DFT results

We ran r2SCAN meta-GGA on Al2CoRh3Ni2 (#69) (remark: doubtful) and found that its elastic Debye temperature is 485.9 K.
We ran DFT (PBEsol) on In3Se2S2 (#12) and found that its elastic Debye temperature is 256.6 K.
When ZrTi2Pd (#123) is calculated with DFT (PBEsol), the elastic Debye temperature is 366.2 K.
We ran DFT (PBEsol) on Ta2Nb4CN2 (C2) and found that its elastic Debye temperature is 521.6 K.
When Mg2LaTaSe6 (#148) is calculated with GAM, the elastic Debye temperature is 237.3 K.
When Ba2CaPbSe4 (#10) is calculated with DFT (PBEsol), the elastic Debye temperature is 222.4 K.
When Zr8TaW (#2) is calculated with PET-OMat-S (machine-learned potential), the elastic Debye temperature is 196.6 K.
We ran rVV10 on TlSnBr3 (#148) and found that its elastic Debye temperature is 49.89 K.
When scandium(III) selenide (#167) is calculated with DFT (PBEsol), the elastic Debye temperature is 294.1 K.
When MgCaAuAg (#216) is calculated with DFT (PBEsol), the elastic Debye temperature is 180.1 K.
When Ti2ZnAl (#139) is calculated with DFT (PBEsol), the elastic Debye temperature is 444.4 K.
We ran DFT (PBEsol) on ZrGeSiN4 (#74) and found that its elastic Debye temperature is 723.6 K.
We ran DFT (PBEsol) on Hf3VC4 (#47) and found that its elastic Debye temperature is 591.2 K.
We ran DFT (PBEsol) on Mg2PbZnSe4 (#121) and found that its elastic Debye temperature is 136.0 K.
When B2NP (Pmn21) is calculated with PET-MAD-S 1.6+D3(BJ) (machine-learned potential), the elastic Debye temperature is 1250 K.
We ran DFT (PBEsol) on TaZr2Ge6 (C222) and found that its elastic Debye temperature is 443.7 K.
When Mg2CuGaS4 (#121) is calculated with DFT (PBEsol), the elastic Debye temperature is 337.8 K.
When magnesium tantalate (#12) is calculated with DFT (PBEsol), the elastic Debye temperature is 372.7 K.
When Ga2Al2As3Sb (Fmm2) is calculated with MACE-MPA-0 (machine-learned potential), the elastic Debye temperature is 293.3 K.
When lithium hexafluorotantalate (#12) is calculated with DFT (PBEsol), the elastic Debye temperature is 232.7 K.
We ran DFT (PBEsol) on ScHfTi2C4 (#10) and found that its elastic Debye temperature is 704.4 K.
We ran DFT (PBEsol) on CdZn5S4Se2 (#156) and found that its elastic Debye temperature is 294.3 K.
When InGa2PSb2 (#8) is calculated with PET-MAD-S 1.6 (machine-learned potential), the elastic Debye temperature is 259.8 K.
When ScHfIrAg (F-43m) is calculated with DFT (PBEsol), the elastic Debye temperature is 234.4 K.
When Li2Ca2PAs (#187) is calculated with DFT-LDA, the elastic Debye temperature is 481.8 K.
When AgCuZnSiTe4 (#82) is calculated with HSE03+SOC, the elastic Debye temperature is 209.9 K.
We ran WC on YGaSe2 (#166) and found that its elastic Debye temperature is 266.9 K.
We ran r2SCAN meta-GGA on GeSi7 (R3) and found that its elastic Debye temperature is 610.2 K.
We ran PET-OMAD-S (machine-learned potential) on Ga3AlP3Sb (#38) and found that its elastic Debye temperature is 349.9 K.
We ran SevenNet-l3i5 (machine-learned potential) on Gd2La2ON3 (#6) and found that its elastic Debye temperature is 363.7 K.
We ran DFT (PBEsol) on Ga3Al2As2Sb3 (R3m) and found that its elastic Debye temperature is 293.9 K.
We ran DFT (PBEsol) on BaGaPO (#156) and found that its elastic Debye temperature is 300.8 K.